* TlAuSe in Cmcm: optB86b-vdW net moment 0.0 μB per atom
* HgNa2Sn in Cmcm: DFT-r2SCAN shear modulus 13 GPa, Young's modulus 32 GPa
* AgNiPS4 in C2: r2SCAN+rVV10 volume 21 Å³ per atom
* Ruddlesden-Popper Ba2O4Sn: DFT-HSE06 calculated band gap 4.4 eV
* CsCuHfS3 in Cmcm: DFT-r2SCAN energy to give off solid S 1.63 eV per S atom, mass that the first step gives off as S 4.5 %
* In3P2 in Cmc21: r2SCAN+rVV10 volume 26 Å³ per atom
* Co3Mg3Sc2 in R-3m: DFT-r2SCAN energy of formation 0.0 eV per atom
* CoPd6RhSb8Y8 in F-43m: r2SCAN+rVV10 volume 23 Å³ per atom
* La2FeS4 in I-4m2: r2SCAN+rVV10 energy of formation -1.9 eV per atom
* Al2CuMnRh in I4mm: DFT-r2SCAN bulk modulus 136 GPa
* AlSbSeZn in R3m: r2SCAN+rVV10 volume 26 Å³ per atom
* Be7C2N2 in R3m: DFT-HSE06 calculated band gap 1.9 eV